Calculated properties

formula; symmetry; theory; result; experimental value
orthorhombic VPO4; #63; r2SCAN+U+rVV10; "calculated density 3.81 g/cm³; energy relative to competing phases -55 meV atom⁻¹"; -
FeCo6; C2/m; r2SCAN; "calculated density 8.76 g/cm³; energy relative to competing phases 6 meV atom⁻¹; E_coh 4.77 eV/atom; density of states at the Fermi level 0.86 per eV per atom"; -
Sn3GeTe4; Pm-3m; r2SCAN+rVV10; "calculated density 6.42 g/cm³; energy relative to competing phases 35 meV atom⁻¹; E_coh 3.25 eV/atom; density of states at the Fermi level 0.02 per eV per atom"; -
Mg4CuIn3; #123; r2SCAN; "calculated density 5.04 g/cm³; energy relative to competing phases 27 meV atom⁻¹; E_coh 2.35 eV/atom; density of states at the Fermi level 0.35 per eV per atom"; -
IrPSe; #198; r2SCAN; "calculated density 10.13 g/cm³; energy relative to competing phases 18 meV atom⁻¹; E_coh 5.09 eV/atom"; density = 10.3 g/cm³ (pyrite type, 298 K, ordered, X-ray density)
NdPdSb; #194; r2SCAN; "calculated density 8.44 g/cm³; energy relative to competing phases 37 meV atom⁻¹; density of states at the Fermi level 0.33 per eV per atom"; -
LiHf3S6; #164; rev-vdW-DF2; "calculated density 6.10 g/cm³; energy relative to competing phases 13 meV atom⁻¹; density of states at the Fermi level 0.27 per eV per atom"; -
CuZn8Al15O32; R-3m; r2SCANh; "calculated density 4.75 g/cm³; energy relative to competing phases 0 meV atom⁻¹"; -